Simulation summary

According to PET-MAD-S 1.6 (machine-learned potential), β-gallium sesquioxide (space group C2/m, #12) (-1.6% uniaxial strain along [100]) has an average lattice thermal conductivity at 300 K of 15.89 W m⁻¹ K⁻¹ and a direction-averaged lattice contribution to the thermal conductivity at 300 K with every element isotopically pure of 16.05 W m⁻¹ K⁻¹. As measured, unstrained Ga2O3 (β, C2/m) has a thermal conductivity of 21 W/(m K). At the DFT-r2SCAN level, zinc blende GeSi shows an average lattice thermal conductivity at 300 K of 136.4 W m⁻¹ K⁻¹ and a direction-averaged lattice contribution to the thermal conductivity at 300 K with every element isotopically pure of 208.8 W m⁻¹ K⁻¹.